DFT results

InGaAl2Sb4 [Amm2]
functional: r²SCAN+D4
computed largest eigenvalue gap in the neighborhood of the Fermi level: 0.765 eV
computed E_LUMO − E_HOMO: 0.765 eV

TiTa2 [I4/mmm]
functional: DFT-r2SCAN
average volume per atom: 17.7 Å3/atom

Mg2NiAg(110) slab [Fm-3m], 4.5 Å film
functional: DFT (LDA)
DOS within ~0.2 eV of EF: 0.581 states/eV per atom

La6Hf2Sc [Immm]
functional: DFT-PBEsol
average volume per atom: 29.1 Å3/atom